DFT results

[DFT-r2SCAN] CdRb2F6 (space group Fm-3m): density = 4.176 g/cm³, mean distance to the nearest neighbour = 2.265 Å, lattice constant a = 8.582 Å
[DFT-r2SCAN] Pb3Sr2GeSb3As (space group Cm): density = 6.696 g/cm³, mean distance to the nearest neighbour = 2.939 Å, lattice constant a = 19.11 Å, lattice constant b = 4.446 Å, lattice constant c = 7.712 Å, β of the conventional cell = 97.64 °
[DFT-r2SCAN] ScOF (space group F-43m): density = 4.103 g/cm³, mean distance to the nearest neighbour = 2.190 Å, lattice constant a = 5.058 Å, mean distance from the Sc site to its 8 nearest neighbours = 2.190 Å
[DFT-r2SCAN] ordered Cu4Sn0.5Si0.5 (space group P4/m): density = 8.689 g/cm³, mean distance to the nearest neighbour = 2.495 Å, lattice constant a = 5.790 Å, lattice constant c = 3.734 Å, mean distance from Si to its 12 nearest neighbours = 2.543 Å, mean distance from Sn to its 12 nearest neighbours = 2.682 Å
[DFT-r2SCAN] Hf3CuAl3Si2 (space group P-62m): density = 8.437 g/cm³, mean distance to the nearest neighbour = 2.562 Å, lattice constant a = 6.687 Å, lattice constant c = 3.741 Å, mean distance from the Cu site to its 9 nearest neighbours = 2.547 Å
[DFT-r2SCAN] Sn4Sr2TeS5 (space group C2): density = 4.558 g/cm³, mean distance to the nearest neighbour = 2.771 Å, lattice constant a = 7.210 Å, lattice constant b = 13.29 Å, lattice constant c = 7.541 Å, β of the conventional cell = 109.0 °
[DFT-r2SCAN] Ga4In2NP4As (space group P1): density = 4.865 g/cm³, mean distance to the nearest neighbour = 2.232 Å, lattice constant a = 6.652 Å, lattice constant b = 6.670 Å, lattice constant c = 7.430 Å, mean distance from In to its nearest neighbour = 2.232 Å
[DFT-r2SCAN] InRu2LuY2 (space group I4/mmm): density = 8.647 g/cm³, mean distance to the nearest neighbour = 2.949 Å, lattice constant a = 4.863 Å, lattice constant c = 21.76 Å, mean distance from Y to its 13 nearest neighbours = 3.168 Å, mean distance from Lu to its 13 nearest neighbours = 3.195 Å
[DFT-r2SCAN] PdPtSr2 (space group Fm-3m): density = 7.939 g/cm³, mean distance to the nearest neighbour = 3.187 Å, lattice constant a = 7.361 Å, mean distance from the Sr site to its 8 nearest neighbours = 3.187 Å
[DFT-HSE06] Fe2LiIO6 (space group R3): density = 4.930 g/cm³, mean distance to the nearest neighbour = 1.933 Å, lattice constant a = 5.359 Å, lattice constant c = 13.87 Å, mean distance from the Fe site to its 6 nearest neighbours = 2.049 Å
[DFT-r2SCAN] Cu2Ba (space group P6/mmm): density = 5.958 g/cm³, mean distance to the nearest neighbour = 2.800 Å, lattice constant a = 4.359 Å, lattice constant c = 4.479 Å, mean distance from the Cu site to its 3 nearest neighbours = 2.516 Å
[DFT-r2SCAN] AgFr2AsCl6 (space group Fm-3m), -1.2% biaxial strain in the (001) plane: density = 4.877 g/cm³, mean distance to the nearest neighbour = 2.763 Å, shortest distance from Ag to its first shell of neighbours = 2.678 Å, longest distance from Ag to its first shell of neighbours = 2.795 Å, strain normal to the (001) plane = 1.249 %
[DFT-r2SCAN] Ir4As4Te3Se (space group R3): density = 10.91 g/cm³, mean distance to the nearest neighbour = 2.523 Å, lattice constant a = 8.672 Å, lattice constant c = 10.72 Å, mean distance from Te to its 4 nearest neighbours = 2.617 Å, mean distance from Se to its 4 nearest neighbours = 2.580 Å
[DFT-PBEsol] ordered In0.8Ga0.2Sb (space group R3m): density = 5.653 g/cm³, mean distance to the nearest neighbour = 2.769 Å, lattice constant a = 4.556 Å, lattice constant c = 55.78 Å, mean distance from the Ga site to its 4 nearest neighbours = 2.718 Å
[DFT-r2SCAN] Ga3IrSr (space group I4mm): density = 7.975 g/cm³, mean distance to the nearest neighbour = 2.631 Å, lattice constant a = 4.398 Å, lattice constant c = 10.53 Å, mean distance from the Ir site to its 5 nearest neighbours = 2.485 Å
[DFT-r2SCAN] ordered Zr0.75Ti0.25S2 (space group R-3m): density = 3.505 g/cm³, mean distance to the nearest neighbour = 2.501 Å, lattice constant a = 7.377 Å, lattice constant c = 17.43 Å, mean distance from Ti to its 6 nearest neighbours = 2.456 Å, mean distance from Zr to its 6 nearest neighbours = 2.564 Å